- aqueous [PdCl3(OH)]²⁻, square planar, singlet: B3LYP-D4/C-PCM with 12 explicit outer waters mean bond length ⟨Pd–Cl⟩ 2.361 Å, mean Pd–O(hydroxido) bond length 2.020 Å, number of hydrogen bonds accepted from the solute by outer-shell water molecules 1, number of hydrogen bonds accepted from outer-sphere water molecules 7